{"formula": "4H-SiC (P63mc) with Al on 2.08% of the C sites (1.0×10²¹ cm⁻³)", "case": "periodic array of neutral dopants, site beside 4 Si (hexagonal), at the undoped r2SCAN lattice, site symmetry 3m, no spin-orbit coupling", "xc": "r²SCAN", "remark": "not checked against measurements; another form is close in energy, and other methods may prefer it", "band velocity relative to the undoped band's (corrected for the array's band folding, valence band, at the level that one hole per dopant would reach)": 0.79, "spectral weight retained by the unfolded valence band at the level one hole per dopant would reach [%]": 75, "share of the band on Al (valence band, at the level that one hole per dopant would reach) [%]": 0.6, "share of the band on the replaced atom before doping (valence band, at the level that one hole per dopant would reach) [%]": 1.6}
{"formula": "bare, unpassivated (0001) surface of the α polymorph of Al₂O₃", "case": "surface Al atom (bonded to 3 O, and to Cl of the adsorbate; 0.3 Å above the adsorbate-free surface's top heavy atom) beside intact adsorbed BCl3, coverage = 0.73/nm2", "xc": "PBEsol ΔSCF on r2SCAN+rVV10 geometries", "remark": "its lab check passed, but had no case like this; at best metastable, as a reacted form is lower; a bond of the surface opens", "ΔBE(Al 2p3/2) vs. the substrate peak [eV]": 0.35}